| crystal | symmetry | theory | result |
|---|---|---|---|
| Ta4Nb2CN2 | P1, No. 1 | DFT (PBEsol) | average distance between C and its 6 nearest neighbours 2.160 Å |
| Hf4ZrC4N | Imm2, No. 44 | r2SCAN meta-GGA | average distance between C and its 6 nearest neighbours 2.312 Å |
| HfZr3C2N2 | Cmmm, No. 65 | DFT (PBE) | average distance between C and its 6 nearest neighbours 2.320 Å |
| Hf2Nb4B4C | C2, No. 5 | DFT (PBE) | average distance between C and its 6 nearest neighbours 2.259 Å; average distance between B and its 6 nearest neighbours 2.316 Å |
| Ta4Nb2C2N | P1, No. 1 | DFT (PBEsol) | average distance between C and its 6 nearest neighbours 2.168 Å |